First-principles data

Q: What does r²SCAN+rVV10 give for the band of the rock of CH3 bonded to Ga (the higher in wavenumber of 2 such; 2 modes per cell) at the reacting site after the step Hf-O-H* + GaMe3 → Hf-O-GaMe2* + CH4 (earlier: HfCl4 binds at O-H and loses Cl as HCl, then H2O replaces the grafted group's Cl with OH, releasing HCl (three times)) on hydroxylated α-cristobalite SiO₂(101) (single silanols, 4.9 OH/nm²) (lateral cell size 1.6 nm²) (remark: such values missed their lab check in r2SCAN+rVV10; the product may have lower forms)?
A: The intensity-weighted ⟨ν̃_harm⟩ is 757 cm^-1 and the harmonic freq. (deuterated, H → D) is 604 cm^-1.

Task: estimate the GGA-PBEsol result for the band of the bend of OH bonded to In and Zn (the higher in wavenumber of 2 such; one mode per cell) at the reacting site after the step O-H* + O-AlMe2* → (O)2AlMe* + CH4 (earlier: AlMe3 monomer binds at O-H and loses Me as CH4) on amorphous InGaZnO₄ with 6.9 OH/nm² (lateral cell size 1.2 nm²) (remark: such values missed their lab check in r2SCAN+rVV10; one small patch, and a learned potential made the glass; another conformer than in r2SCAN+rVV10; the product may have lower forms).
Answer: ω_harm 928 cm^-1

Task: estimate the r2SCAN meta-GGA result for C on Al's site in wurtzite AlN [P63mc] (charge +2, Cs symmetry, local vibrational mode: the 2nd highest of 3).
Answer: harmonic vibrational wavenumber 1089 cm^-1 and harmonic frequency with ¹³C substituted for ¹²C at the defect C atom 1060 cm^-1

Task: estimate the r²SCAN+rVV10 result for a gain peak (mostly the antisymmetric N-H stretch of NH2 bonded to Ge) in the infrared difference spectrum (after less before, reacting groups only, field normal to the surface, 20 cm-1 line width) of the step NH3(g) → NH2* + H* (at neighbouring atoms of two dimers in one row (bare Ge and bare Ge)) on bare Si(001) slab with the (2×1) reconstruction (lateral cell size 2.4 nm²) (remark: the product may have lower forms).
Answer: ω_harm 3549 cm^-1

Q: What does r²SCAN+rVV10 give for the band of the symmetric Mo-F stretch of F bonded to three Mo (one mode per cell) at the reacting site before the step F* + SiMe3* → SiMe3F (earlier: SiMe3F dissociates at its bond to F) on bare Mo(110) (1.1 nm² cell) (remark: such values missed their lab check in r2SCAN+rVV10)?
A: The ω_harm is 401 cm^-1 and the harmonic freq. (deuterated, H → D) is 401 cm^-1.

Q: What does GGA-PBEsol give for the band of the rock of NH2 bonded to Si (3 modes per cell) at the reacting site before the step N-H* + SiPh(OMe)3 → N-SiPh(OMe)2* + MeOH on (0001) face of beta-Si₃N₄ carrying 6.0 NH₂ sites and 6.0 NH sites per nm² (lateral cell size 1.5 nm²) (remark: such values missed their lab check in r2SCAN+rVV10)?
A: The intensity-weighted ⟨ν̃_harm⟩ is 869 cm^-1.

Task: estimate the GGA-PBEsol result for the band of the O-H stretch of weakly hydrogen-bonded OH bonded to two Hf (the lower in wavenumber of 2 such; one mode per cell) at the reacting site after the step O-H* + HfCl4 → O-HfCl3* + HCl on amorphous HfO₂ with 6.7 OH/nm² (lateral cell size 1.2 nm²) (remark: such values missed their lab check in r2SCAN+rVV10; one small patch, and a learned potential made the glass; the product may have lower forms).
Answer: ω_harm 3471 cm^-1

Task: estimate the r²SCAN+rVV10 result for the band of the bend of CH bonded to two C and Ru (mixed with the C-C stretch of CH bonded to two C and Ru; the 3rd highest in wavenumber of 6 such; 2 modes per cell) at the reacting site after the step RuCp2 → Ru(C5H5)* + C5H5* on bare Rh(111) (1.0 nm² cell) (remark: such values missed their lab check in r2SCAN+rVV10; the product may have lower forms).
Answer: intensity-weighted ⟨ν̃_harm⟩ 1066 cm^-1

Q: What does PBEsol at r²SCAN's lattice give for a defect pair of a nitrogen substitutional on oxygen and an oxygen vacancy in cuprite Cu₂O (charge 0, Cs but nearly C2v symmetry, local vibrational mode: the 3rd highest of 3) (remark: its lab check passed, but had no case like this; may lie within the host's longitudinal optical band)?
A: The harmonic vibrational wavenumber is 674 cm^-1.

Q: What does PBEsol at r²SCAN's lattice give for Hf on Ge's site next to P on Ge's site in alpha-quartz GeO2 [P3121] (charge +1, C1 symmetry, local vibrational mode: the 3rd highest of 9, mainly a stretch of O-P) (remark: its lab check passed, but had no case like this)?
A: The harmonic vibrational wavenumber is 1039 cm^-1.

Q: What does GGA-PBEsol give for the band of the antisymmetric C-H stretch of CH3 bonded to N (the 3rd highest in wavenumber of 3 such; 3 modes per cell) at the reacting site after the step Hf(NMe2)4 → Hf(NMe2)3* + NMe2* on pristine Ir(111) (lateral cell size 1.0 nm²) (remark: such values missed their lab check in r2SCAN+rVV10; the product may have lower forms)?
A: The intensity-weighted ⟨ν̃_harm⟩ is 2882 cm^-1.

Q: What does RPBE at r²SCAN's lattice give for a defect pair of a silicon substitutional on arsenic and a tellurium substitutional on arsenic in zinc-blende GaAs (charge 0, Cs symmetry, local vibrational mode: the highest of 3)?
A: The harmonic vibrational frequency (64-site supercell, single k-point) is 411 cm^-1.

Q: What does r2SCAN meta-GGA give for a defect pair of a beryllium substitutional on gallium and a phosphorus substitutional on nitrogen in α-GaN (charge +1, C1 symmetry, local vibrational mode: the 6th highest of 8, in a phonon gap) (remark: its lab check passed, but had no case like this)?
A: The harmonic vibrational wavenumber is 437 cm^-1.

Q: What does HSE06 at r²SCAN's lattice give for C on Al's site next to Cl on O's site in alpha-Al2O3 [R-3c] (charge 0, C1 symmetry, local vibrational mode: the 2nd highest of 2, an asymmetric O-C-O stretch) (remark: its lab check passed, but had no case like this)?
A: The harmonic vibrational wavenumber is 1031 cm^-1.

Task: estimate the rev-vdW-DF2 result for the band of the umbrella of CH3 bonded to Al (one mode per cell) at the reacting site after the step AlMe2(OiPr) → AlMe(OiPr)* + Me* on pristine Ru(0001) (lateral cell size 1.0 nm²) (remark: such values missed their lab check in r2SCAN+rVV10; the product may have lower forms).
Answer: ω_harm 1153 cm^-1

Task: estimate the r²SCAN+rVV10 result for the band of the Zr-O stretch of O bonded to Mo and three Zr (mixed with the Mo-O stretch of O bonded to Mo and three Zr; Zr-O stretch of O bonded to Mo and Zr; one mode per cell) at the reacting site after the step O-H* + MoO2Cl2 → O-MoO2Cl* + HCl on hydroxylated m-ZrO₂(1̄11) (4.5 μ-OH per nm²) (lateral cell size 1.3 nm²) (remark: such values missed their lab check in r2SCAN+rVV10; the product may have lower forms; less sure, as it couples to atoms that were held).
Answer: ω_harm 526 cm^-1 and harmonic freq. (deuterated, H → D) 522 cm^-1

Q: What does PBEsol at r²SCAN's lattice give for Mg on Zn's site next to interstitial Li in wurtzite ZnO [P63mc] (charge +1, Cs symmetry, local vibrational mode: the highest of 5) (remark: its lab check passed, but had no case like this; may lie within the host's longitudinal optical band)?
A: The harmonic vibrational wavenumber is 576 cm^-1.

Task: estimate the r2SCAN meta-GGA result for a defect pair of a fluorine substitutional on tellurium and a cadmium vacancy in zinc-blende CdTe (charge +1, Cs symmetry, further mode above the host's phonon bands: the only one, largest on a Te with 1 Te and 2 Cd as neighbours) (remark: the structure may be metastable in r2SCAN).
Answer: harmonic vibrational wavenumber 163 cm^-1

Q: What does RPBE at r²SCAN's lattice give for a defect pair of a tin substitutional on indium and interstitial hydrogen in zinc-blende InP (charge 0, C3v symmetry, local vibrational mode: the 2nd highest of 4, a bend or wag of H across its bond to P, 2-fold degenerate)?
A: The harmonic vibrational frequency (64-site supercell, single k-point) is 737 cm^-1.

Q: What does rev-vdW-DF2 give for the band of the Ge-H stretch of GeH bonded to Ge and two Si (one mode per cell) at the reacting site after the step Si-H* + Hf(NEtMe)4 → Si-Hf(NEtMe)3* + HNEtMe on H-passivated Si₀.₅Ge₀.₅(100)-2×1 surface with one H atom per dimer atom (lateral cell size 1.2 nm²) (remark: one random arrangement of the alloy; the product may have lower forms)?
A: The ω_harm is 1960 cm^-1.

Task: estimate the PBEsol at r²SCAN's lattice result for a defect pair of a gallium vacancy and interstitial hydrogen in zinc-blende GaSb [F4̄3m] (charge -2, C3v symmetry, local vibrational mode: the highest of 2, mainly a stretch of Sb-H).
Answer: harmonic vibrational frequency (64-site supercell, single k-point) 1713 cm^-1

Q: What does HSE06 at r²SCAN's lattice give for interstitial H in zinc-blende ZnSe [F-43m] (charge -1, C2v symmetry, local vibrational mode: the 2nd highest of 3) (remark: the structure may be metastable in r2SCAN)?
A: The harmonic vibrational frequency (64-site supercell, single k-point) is 1064 cm^-1.

Q: What does r²SCAN+rVV10 give for a gain peak (mostly the umbrella of CH3 bonded to N) in the infrared difference spectrum (after less before, reacting groups only, field normal to the surface, 20 cm-1 line width) of the step Hf(NMe2)4 → Hf(NMe2)3* + NMe2* on pristine Ge(100) in the p(2×2) asymmetric-dimer structure (lateral cell size 1.3 nm²) (remark: the product may have lower forms)?
A: The ω_harm is 1413 cm^-1.

Task: estimate the HSE06 at r²SCAN's lattice result for a defect pair of a beryllium substitutional on gallium and a chlorine substitutional on oxygen in beta-Ga₂O₃ (charge +2, at a 4-fold site of Ga and a 3-fold site of O, C1 symmetry, local vibrational mode: the 2nd highest of 2) (remark: its lab check passed, but had no case like this; the ground state's spin is unsure; may lie within the host's longitudinal optical band).
Answer: harmonic vibrational wavenumber 850 cm^-1